DFT results

According to r2SCAN meta-GGA, InPdSc (P-62m, no. 189) has an electrons per atom (filled shells, In 5p) of 2.5 and a band centre from the Fermi level (filled shells, In 5p) of -2.49 eV.
At the r2SCAN+rVV10 level, Bi3Pt2Te (P2_1, no. 4) shows an electrons per atom (filled shells, Pt 5d) of 9.0, a band centre from the Fermi level (filled shells, Pt 5d) of -3.74 eV, an electrons per atom (filled shells, Bi 6s) of 1.8, a band centre from the Fermi level (filled shells, Bi 6s) of -11.19 eV, an electrons per atom (filled shells, Bi 6p) of 3.1 and a band centre from the Fermi level (filled shells, Bi 6p) of -3.36 eV.
At the r2SCAN meta-GGA level, MgHf2Zr6 (P-6m2) shows an electrons per atom (filled shells, Hf 5d) of 3.0, a band centre from the Fermi level (filled shells, Hf 5d) of -1.69 eV, an electrons per atom (filled shells, Zr 4d) of 3.1 and a band centre from the Fermi level (filled shells, Zr 4d) of -1.50 eV.
At the r2SCAN meta-GGA level, ZrAgGaAl (Pmmm) shows an electrons per atom (filled shells, Ga 4p) of 2.3, a band centre from the Fermi level (filled shells, Ga 4p) of -3.10 eV, an electrons per atom (filled shells, Al 3p) of 2.1 and a band centre from the Fermi level (filled shells, Al 3p) of -3.28 eV.
At the r2SCAN meta-GGA level, ReCeH9 (P6_3/mmc, no. 194) shows an electrons per atom (filled shells, H 1s) of 1.1 and a band centre from the Fermi level (filled shells, H 1s) of -6.19 eV.
According to r2SCAN+rVV10, C2H8Cl2CuN4 (C2/c, no. 15) has an electrons per atom (filled shells, Cu 3d) of 9.4, a band centre from the valence band top (filled shells, Cu 3d) of -2.01 eV, an electrons per atom (filled shells, C 2p) of 3.1, a band centre from the valence band top (filled shells, C 2p) of -5.24 eV, an electrons per atom (filled shells, N 2p) of 3.2 and a band centre from the valence band top (filled shells, N 2p) of -5.53 eV.
According to r2SCAN meta-GGA, AgCaGe2O6 (C2/c, no. 15) has an electrons per atom (filled shells, O 2p) of 5.1 and a band centre from the valence band top (filled shells, O 2p) of -2.64 eV.
According to r2SCAN meta-GGA, Ba2Ag4Zn3Ga (P-4m2) has an electrons per atom (filled shells, Ba 5p) of 6.0, a band centre from the Fermi level (filled shells, Ba 5p) of -13.83 eV, an electrons per atom (filled shells, Ag 4d) of 9.9, a band centre from the Fermi level (filled shells, Ag 4d) of -5.09 eV, an electrons per atom (filled shells, Zn 3d) of 10 and a band centre from the Fermi level (filled shells, Zn 3d) of -7.49 eV.
At the r2SCAN+U level, Mn2P3O10 (P-1, no. 2) shows an electrons per atom (filled shells, Mn 3d) of 5.0, a band centre from the valence band top (filled shells, Mn 3d) of -2.71 eV, an electrons per atom (filled shells, P 3p) of 1.1, a band centre from the valence band top (filled shells, P 3p) of -6.26 eV, an electrons per atom (filled shells, O 2p) of 5.0 and a band centre from the valence band top (filled shells, O 2p) of -3.82 eV.
According to r2SCAN meta-GGA, InZr6Sb2 (P-62m, no. 189) has an electrons per atom (filled shells, Sb 5s) of 1.5, a band centre from the Fermi level (filled shells, Sb 5s) of -10.22 eV, an electrons per atom (filled shells, Sb 5p) of 3.6 and a band centre from the Fermi level (filled shells, Sb 5p) of -3.60 eV.
At the r2SCAN meta-GGA level, IrCoV6 (Pm-3, no. 200) shows an electrons per atom (filled shells, V 3d) of 4.0, a band centre from the Fermi level (filled shells, V 3d) of -1.89 eV, an electrons per atom (filled shells, Co 3d) of 7.8, a band centre from the Fermi level (filled shells, Co 3d) of -2.35 eV, an electrons per atom (filled shells, Ir 5d) of 7.8 and a band centre from the Fermi level (filled shells, Ir 5d) of -4.15 eV.
According to r2SCAN meta-GGA, GaScLa2 (P2_1/m, no. 11) has an electrons per atom (filled shells, Ga 4s) of 1.2, a band centre from the Fermi level (filled shells, Ga 4s) of -6.00 eV, an electrons per atom (filled shells, Ga 4p) of 2.4 and a band centre from the Fermi level (filled shells, Ga 4p) of -1.51 eV.
According to r2SCAN meta-GGA, Y3CBiN (P-3m1, no. 164) has an electrons per atom (filled shells, Y 4d) of 1.8, a band centre from the Fermi level (filled shells, Y 4d) of -2.38 eV, an electrons per atom (filled shells, C 2p) of 3.3, a band centre from the Fermi level (filled shells, C 2p) of -0.91 eV, an electrons per atom (filled shells, Bi 6s) of 1.7 and a band centre from the Fermi level (filled shells, Bi 6s) of -11.15 eV.
At the r2SCAN meta-GGA level, SnNi6Ta (P4/mmm, no. 123) shows an electrons per atom (filled shells, Ta 5d) of 4.1, a band centre from the Fermi level (filled shells, Ta 5d) of -3.89 eV, an electrons per atom (filled shells, Ni 3d) of 8.9, a band centre from the Fermi level (filled shells, Ni 3d) of -2.39 eV, an electrons per atom (filled shells, Sn 5s) of 1.4 and a band centre from the Fermi level (filled shells, Sn 5s) of -8.96 eV.
At the r2SCAN meta-GGA level, AlRuLa (Pnma, no. 62) shows an electrons per atom (filled shells, Al 3p) of 1.9 and a band centre from the Fermi level (filled shells, Al 3p) of -2.82 eV.
At the r2SCAN meta-GGA level, ZnAg2Ba (R-3m, no. 166) shows an electrons per atom (filled shells, Ba 5p) of 6.0, a band centre from the Fermi level (filled shells, Ba 5p) of -14.34 eV, an electrons per atom (filled shells, Ag 4d) of 9.9, a band centre from the Fermi level (filled shells, Ag 4d) of -5.15 eV, an electrons per atom (filled shells, Zn 3d) of 10 and a band centre from the Fermi level (filled shells, Zn 3d) of -7.58 eV.